Calculations on WF3 adsorbed on Si-terminated tetragonal WSi2(112) with rev-vdW-DF2 (remark: some starts fell apart, so it may be short-lived) yield a zero-point energy change on adsorption of 0.04 eV, a net Bader charge on the adsorbate of -1.18 e, a work function change on adsorption (one adsorbate per 1.24 nm²) of 0.46 eV and a highest harmonic wavenumber of the adsorbate of 627 cm-1.
With r2SCAN+rVV10, we obtain for an orthorhombic (Pca2_1) HfO2(001) ferroelectric capacitor with N-terminated NbN(111) electrodes at zero bias (8 cation planes thick, rock-salt NbN strained to fit the film, abrupt single-domain model, polarization counted from cubic fluorite, at the interface that the polarization points away from) (remark: not checked against measurements; an electrode reconstructed; the film reconstructed here) an areal density of contacts from the film's O to the electrode's Nb of 12.7 per nm², a shortest length of contacts from the film's O to the electrode's Nb of 1.93 Å, a mean length of contacts from the film's O to the electrode's Nb of 2.14 Å, an areal density of contacts from the film's Hf to the electrode's N of 5.1 per nm², a shortest length of contacts from the film's Hf to the electrode's N of 2.19 Å and a mean length of contacts from the film's Hf to the electrode's N of 2.23 Å.
With RPBE//rev-vdW-DF2, we obtain for *Al(C2H5)2 + *CuI → *Al(C2H5)2I + *Cu on Al-terminated θ-phase CuAl2(001) an activation barrier from the separately adsorbed reactants of 0.74 eV.
With r2SCAN ΔSCF on HSE06 geometries, we obtain for a Si atom (bonded to 1 O at 1.64 Å and 3 Si at 2.33 to 2.35 Å; 3.0 Å from the defect's centre; 2.4 Å into the Si from the interface) at a regular Si-Si bond with added H (charge -1; 0.5 Å into the Si from the interface) in a stack of atomistic model 3 of SiO2 on the (001) surface of silicon (remark: atoms' shifts narrowly missed their lab check; one small model of the interface; the passivant doesn't stay bonded at the defect; the named bond stays whole, and another breaks; the frozen core made Si's shifts 12% too large in test molecules) a core-level Si 2p binding-energy shift (relative to the same atom without the defect) of -0.32 eV.
With B3LYP-D4/C-PCM with no outer waters, we obtain for aqueous [Pb(NO3)(OH)(H2O)2] (roughly square pyramidal, singlet, ligand bound by 2 O; ligand, in any protonation state: nitrate) a O-H bond length of the most positive H of 0.972 Å, a zero-point energy of 192.3 kJ/mol and a coordination number of Pb of 5.
Calculations on thermal ALD of Ru on Ru(10-15) from RuCp2, then HCOOH (doses: 10 Pa for 2 s then 100 Pa for 10 s, with 5 s purges) with a mean-field microkinetic model on RPBE//rev-vdW-DF2 (worse than guessing on published processes) (remark: this model missed its lab check; every site acts as a step edge in the model; the precursor already loosens a ligand as it lands; the model has no sink for the precursor's carbon, so any that stays limits growth; no growth of Ru, with solid C favoured; that may be false, as this functional puts deposition too far uphill) yield a net Ru growth per cycle (100 °C) of 0.00 atoms/nm², a net Ru growth per cycle (200 °C) of 0.00 atoms/nm² and a net Ru growth per cycle (300 °C) of 0.00 atoms/nm².
Calculations on the 180° domain wall on (11-20) in wurtzite Al0.667Sc0.167Ga0.167N (the armchair inversion boundary, one random arrangement of 240 sites) with r2SCAN on r2SCAN+rVV10 geometries (remark: not checked against measurements) yield a wall energy of 255 mJ/m² and a mean barrier for the wall to move one step, held flat of 255 mJ/m².
Calculations on an In atom (neighbours O at 2.00, 2.11, 2.17, 2.24 and 2.25 Å; nearest metal Ga at 3.09 Å; 2.81 Å from the defect) at interstitial H (charge +1; as a hydroxyl; nearest metals Zn at 2.4 Å, Ga at 2.5 Å, In at 2.8 Å, In at 2.9 Å and Zn at 2.9 Å) in amorphous InGaZnO4 with HSE06 ΔSCF on r2SCAN geometries (remark: not checked against measurements; a learned potential made the glass; includes a lasting rearrangement of the glass; without the cell's charged background, about 0.2 eV higher per unit of positive charge) yield a core-level In 3d binding-energy shift (relative to its element's mean in the defect-free film) of 0.23 eV.